PbCdSeTe (R3m), at 3 GPa | DFT (PBEsol) | atomic volume 26.1 Å3/atom
ZrSn$_3$S$_4$Se$_4$ (P3m1), +1.2% biaxial strain in the (0001) plane | PBE+D3(BJ) (remark: doubtful: the gap is so narrow that the bands may be inverted) | electron band mass 0.49 m_0
zirconium germanate (ZrGeO$_4$) (I$\bar{4}$m2) | DFT (PBEsol) | ε(0) 13.2
Cu$_2$PbGeO$_4$ (P$\bar{3}$m1) | DFT (PBE) | a 3.462 angstrom | c-axis length 11.80 angstrom | ρ 6.382 g/cm^3 | avg. NN distance r$_{NN}$ 1.934 angstrom
HfPtS$_2$Te$_2$ (Pm), +1% biaxial strain in the (001) plane | r2SCAN+rVV10 | theoretical electronic band gap 0.00 eV
tin(II) sulfide (SnS) (Imm2), +2.4% biaxial strain in the (010) plane | rev-vdW-DF2 | average in-plane stress (σ$_{xx}$ + σ$_{yy}$)/2 (tensile > 0) 2.004 GPa
CSi$_9$ (I$\bar{4}$) | SevenNet-0 (machine-learned potential) | atomic volume 18.1 Å3/atom
CsCl-type AuLi | DFT-LDA (remark: doubtful) | Fermi velocity averaged over the Fermi surface 9.154 10⁵ m/s